DFT results

* tetragonal TaNbN in P4/nmm, uniaxial strain ε = +0.8% along [110]: DFT-PBEsol mean transverse strain ε_trans -0.221 %
* rhombohedral ScGaO₃ in R3c, uniaxial strain ε = -1% along [0001]: DFT-PBEsol mean transverse strain ε_trans 0.233 %
* tetragonal ZrTa₂ in I4/mmm, uniaxial strain ε = +3% along [001]: DFT-PBEsol mean transverse strain ε_trans -1.077 %
* trigonal MgCd₃Zn₂S₆ in P3m1, uniaxial strain ε = -1.5% along [11̄00]: DFT-PBE mean transverse strain ε_trans 0.474 %
* 1T-Li₂MnO₂, uniaxial strain ε = +1.5% along [0001]: DFT-PBEsol mean transverse strain ε_trans -0.364 %
* stannite CuZn₂GaS₄, uniaxial strain ε = +0.75% along [001]: DFT-PBEsol mean transverse strain ε_trans -0.283 %
* trigonal TaNb₄CrN₆ in P3m1, uniaxial strain ε = +1.6% along [112̄0]: DFT-r2SCAN mean transverse strain ε_trans -0.328 %
* tetragonal NaLaTi₂O₆ in I4̄2m, uniaxial strain ε = -1.5% along [001]: DFT-PBEsol mean transverse strain ε_trans 0.462 %